MoF6 adsorbed on H-terminated 4H-SiC(0001), with one H on each top Si atom, molecular adsorbate, areal density 1.02 nm⁻² by HSE06-D3//r2SCAN+rVV10 (remark: not checked against measurements; the gap nearly closes, so it's sensitive to the cell and method) → adsorbate binding energy Eb (more negative = stronger binding) -0.31 eV
wurtzite Al0.83Sc0.17N with La on 16.7% of the cation sites, stress-free, one quasi-random Al32Sc8La8N48 cell, lowest unconstrained path found for polarization reversal in 48 formula units by DFT (PBEsol) (remark: not checked against measurements; the path passes a structure below both polar states) → barrier height for polarization switching 17.5 meV per formula unit
Ge–Ge bond scission in Ge(GeH3)(OH)2-GeH3 (Ge cluster model) by aqueous OH⁻ in the presence of N(CH3)4⁺, 3 extra explicit H2O, [preassociated etchant] = 1 M, associative mechanism by B3LYP-D4/C-PCM (remark: this method missed its lab check; ωB97M-V's barriers for Ge and SiGe are far above those from measured etch rates) → Gibbs energy change at 25 °C on going from the structure at the foot of the ωB97M-V barrier to the one at its top 69.4 kJ mol⁻¹
dissociation of adsorbed NO into adsorbed N and O on Si-terminated NiSi2(111) by rev-vdW-DF2 (remark: this method missed its lab check; the surface itself rearranges) → energy barrier for the surface reaction from the adsorbed initial state 0.35 eV
clean ruthenium (0001) surface, reaction HfCp(NMe2)3 → C11H22HfN3* + H* (by C-H scission; HfCp(NMe2)3 = (cyclopentadienyl)tris(dimethylamido)hafnium) at a full inhibitor layer of butanoic acid (bound by nPrCOOH → C4H7O2* + ½ H2; 6.3 per nm²), at a gas pressure of 10 Pa, in a 1.57 nm² simulation cell by transition-state theory on optB88-vdW//r2SCAN+rVV10 (remark: not checked against measurements; a surface atom is drawn up, over an unknown barrier; from a constrained structure, not a true saddle; with estimated vibrations) → log10 of the forward rate constant from the adsorbed state (s⁻¹) at 250 °C -67.0
free-standing InSe monolayer with Se at the In site by rev-vdW-DF2 (remark: not checked against measurements) → q = 0 formation energy w.r.t. solid Se and solid In 2.39 eV, zero-charge formation energy in In-rich growth conditions 3.28 eV, zero-charge formation energy in Se-rich growth conditions 1.50 eV
a 6-atom Ru cluster on bare monoclinic ZrO2(-111), unreacted with the surface by HSE06+D3(BJ)//r2SCAN+rVV10 (remark: the same calculation in r2SCAN+rVV10 missed its lab check; the program warned about an electronic state; the flat form isn't level) → energy of the heaped or upright form less the flat-lying form -0.90 eV
gaseous HfF4(NCMe)⁻, doublet, anion of: (acetonitrile)tetrafluorohafnium by ωB97X-D3(BJ) → maximum F–Hf–N valence angle 123 degrees
HF2⁻-induced rupture of the Si–O linkage of Si(OH)2F-OH in aqueous medium, microsolvated by 3 extra waters, 1 mol/L etchant, associative route by DLPNO-CCSD(T)/CBS//B3LYP-D4 plus ωB97M-V/SMD solvation (remark: this method missed its lab check) → relative Gibbs energy of the pre-reactive complex (25 °C, separated reactants as zero) 6.8 kJ mol⁻¹, Gibbs free energy of the first transition state (Si-F bond formation and H transfer) relative to the separated reactants at 25 °C 35.6 kJ mol⁻¹, relative Gibbs energy of intermediate 1 (adduct, 25 °C, separated reactants = 0) 3.8 kJ mol⁻¹, G(TS2, 2 H transfers) − G(separated reactants) at 25 °C 30.8 kJ mol⁻¹, G_rel of intermediate 2 (adduct, 25 °C, reference: reactants at infinite separation) 21.2 kJ mol⁻¹, Gibbs free energy of TS3 (Si-O bond cleavage) relative to the separated reactants at 25 °C 26.5 kJ mol⁻¹
CoSi2 (cobalt disilicide) in Fm-3m, random distribution of silicon vacancies, 2.9 defects per 100 lattice sites, i.e. 4% of the Si sublattice, static lattice, directionally averaged by PBEsol + Kubo-Greenwood (remark: not checked against measurements) → residual electrical resistivity 55.8 μΩ·cm, concentration-normalised residual resistivity of the defects 19 μΩ cm per % of sites
clean tungsten (110) surface, reaction [CH3O3S]* + Mo(CO)6 → [CH3O3S]Mo(CO)5* + CO at a full inhibitor layer of methanesulfonic acid (bound by MeSO3H → CH3SO3* + ½ H2; 6.1 per nm²), less one molecule per cell,, at a gas pressure of 10 Pa, in a 1.48 nm² simulation cell by transition-state theory on r2SCAN+rVV10 (remark: not checked against measurements; with estimated vibrations) → Arrhenius activation energy of the reaction from the adsorbed state at 250 °C 1.25 eV, log10 of the frequency factor for reaction of the adsorbed molecule in s⁻¹ at 250 °C 10.0, log10 of the forward rate constant from the adsorbed state (s⁻¹) at 250 °C -2.1, log kb (base 10, backward reaction, s⁻¹) at 250 °C 4.2, log10 of the reactive sticking probability at 250 °C -15.7
free-standing (010) nanosheet of β-Ga2O3 (C2/m) containing 10 layers of cations, indexed with a = 12.2 Å, b = 3.0 Å, c = 5.8 Å, coverage of 7 HF per 69 Å² on each surface by r2SCAN+rVV10 (remark: not checked against measurements) → average bond length d_avg of F at the surface (cation coordination number 1) 1.86 Å, average Bader charge of surface F bonded to 1 cation -0.77 e, average metal–fluorine bond distance for surface F bonded to 2 cations 1.97 Å, Bader partial charge averaged over surface fluorine atoms bridging 2 cations -0.76 e, average metal–fluorine bond distance for surface F bonded to 3 cations 2.08 Å, Bader partial charge averaged over surface fluorine atoms bridging 3 cations -0.79 e
otherwise H-capped (2×2) GaN(0001) bearing adatoms of nitrogen, reaction C2H5* + H* → C2H6(g) (recombinative desorption) at an adatom and the nearest rest atom (N-C2H5 and Ga-H), 1.05 nm² surface cell by transition-state theory on HSE06-D3(BJ)//r2SCAN+rVV10 (remark: r2SCAN+rVV10 missed its lab check on barriers; the reference surface relaxed to a lower form) → log10[k(700 °C)/s⁻¹] -4.4, log10[k(900 °C)/s⁻¹] -0.8, log10[k(1100 °C)/s⁻¹] 1.7
amorphous InGaZnO4 of low density (4.75 g/cm³), O atom (bonded to 2 Ga and 1 Zn; 3.11 Å from the defect) at interstitial H (charge +1; as a hydroxyl; nearest metals Ga at 2.4 Å, In at 2.6 Å, Zn at 2.8 Å, Ga at 3.2 Å and Zn at 3.3 Å) by HSE06 on r2SCAN geometries (remark: such values missed their lab check; a learned potential made the glass) → ¹⁷O C_Q 4.23 MHz
clean m-HfO2(-111), Cl atom (bonded to Ti, and to Hf of the surface; one of 3 alike) of intact adsorbed TiCl4, adsorbed at an areal density of 0.76/nm² by r2SCAN ΔSCF on r2SCAN+rVV10 geometries (remark: its lab check passed, but had no case like this) → chlorine 2p3/2 ionisation energy referred to the adsorbate-free surface's vacuum level after calibration against a single measured line 204.25 eV
one Rh atom on a perfect, vacancy-free 1T-ZrS2 ML sheet (freestanding) by RPBE on r2SCAN+rVV10 geometries (remark: the same calculation in r2SCAN+rVV10 missed its lab check; may not be converged) → transition-state energy for penetration relative to the free atom -1.87 eV